At the DFT-r2SCAN level, S bound to the Ni vacancy in nickel monosilicide (NiSi) (Pnma) (S with 4 Si and 1 Ni neighbors) shows a d_min(S-Si) of 2.20 Å, a d_min(S-Ni) of 2.22 Å and a distance from S to the nearest ideal Ni lattice site (vacant) of 0.60 Å. At the DFT-r2SCAN level, S at the asymmetric 82° grain boundary (-1 3 -2)/(-1 0 1) in C54 TiSi2 (lowest arrangement found, 4.97 solute atoms per nm², with a the shortest axis and c the longest) (remark: the solute changed the boundary's structure; a lower structure may exist) shows a minimum S–Si separation of 2.21 Å and an average volume of the Voronoi polyhedra around the S solute atoms of 16.8 Å³.